- O vacancy near the interface of nitrided SiO2 on 4H-SiC(11-20), z = 2.6 Å into a-SiO2 (z = 0 at interface 1), bonding neighbors: 2 Si: HSE06 (remark: one site in one model; its rebonding leaves an atom further out short of a bond; not converged with the cell's size; a charge may be bound only by the small cell; this method missed its lab check) effective electron correlation energy, U_eff, of the defect in charge state +1 -2.26 eV
- a regular Si-O bond near the interface of amorphous Al2O3 on amorphous SiO2, 0.4 Å into the amorphous Al2O3 from interface 1, total charge 0, reaction: Si-O + H2 → Si-H + H-O: HSE06 + transition-state theory with a kT/h prefactor (remark: one path at one site in one model; more than one step, with one saddle converged; not checked against measurements) log10 of the zero-point-energy-corrected forward reaction frequency in Hz (s⁻¹) at 125 °C -25.5, log10 of the zero-point-energy-corrected forward reaction frequency in Hz (s⁻¹) at 400 °C -9.6, base-10 logarithm of the reverse rate constant (s⁻¹) including zero-point energy at 125 °C -14.1, base-10 logarithm of the reverse rate constant (s⁻¹) including zero-point energy at 400 °C -2.8
- intermediate in the aqueous cleavage of the Si-O bond of Si(OH)2-O in the ring Si(OH)2O(SiH2O) (a cluster model of strained SiO2) by H3PO4 with H3O⁺, 3 further explicit waters, etchant at 1 mol/L, its parts already together, associative path; at this point: adduct: ωB97M-V/SMD//B3LYP-D4 Wiberg bond order (WBO) of the silicon–oxygen bond to the leaving group 0.62, net atomic charge of the silicon centre from intrinsic atomic orbitals 1.86 e, IAO charge on the leaving O -1.01 e
- amorphous indium-gallium oxide (1:5 In:Ga), O atom (bonded to 1 In and 2 Ga at 1.85 to 2.08 Å), defect-free quenched configuration #6: LAK on r2SCAN geometries (remark: such values missed their lab check; a learned potential made the glass) C_Q(¹⁷O) 5.05 MHz